First-principles data

At the PBEsol ΔSCF on r²SCAN+rVV10 geometries level, a surface Ni atom (bonded to 6 Si, and to Hf of the adsorbate; 1.4 Å below the adsorbate-free surface's top heavy atom; one of 2 alike) beside intact adsorbed HfI4 on bare NiSi(010), in the setting Pnma, whose b is the shortest axis (coverage 0.89 per nm²) (remark: its lab check passed, but had no case like this; the thin slab distorts; the surface is metastable, as it has a lower form; partly dissociated, with a bond stretched by over 18%; at best metastable, as a reacted form is lower) shows a Ni 2p3/2 binding energy shift relative to the substrate peak of -0.39 eV.